First-principles data

r²SCAN gives a neutral S vacancy (site 3 of 3) in Pb5S3SeTe (space group Imm2) (30-atom cell) an average outward displacement of the defect's nearest neighbors of -0.037 Å and a maximum host-atom displacement of 0.123 Å.